First-principles data

At the transition-state theory on optB88-vdW//r2SCAN+rVV10 level, the reaction [C6H6O3P]* + HfCl4 → Cl* + [C6H6O3P]HfCl3* at a full inhibitor layer of phenylphosphonic acid (bound by PhPO3H2 + OH* → PC6H5O3* + H* + H2O; 3.3 per nm²) on a-HfO2 (6.7 OH/nm²) (surface cell area 1.19 nm², p = 10 Pa) (remark: not checked against measurements; from a constrained structure, not a true saddle; in the adsorbed product the ligand only bridges to the surface; one patch of a glass that a learned potential made; the top may be a constrained point on the way into the layer; the top of the way in, as none of the reaction's own was located; with estimated vibrations) shows a decadic logarithm of the reverse reaction rate constant, k in s⁻¹, at 250 °C of 5.1.
At the transition-state theory on optB88-vdW//r2SCAN+rVV10 level, the reaction [C6H6N]* + TiI4 → I* + [C6H6N]TiI3* at a full inhibitor layer of aniline (bound by aniline → C6H6N* + ½ H2; 4.5 per nm²) on clean TiN(100) (surface cell area 1.78 nm², p = 10 Pa) (remark: not checked against measurements; a higher saddle may lie on the way; a product has no bond to the surface, and might desorb; from a constrained structure, not a true saddle; other bonds change too; with estimated vibrations) shows a decadic logarithm of the reverse reaction rate constant, k in s⁻¹, at 400 °C of -0.2.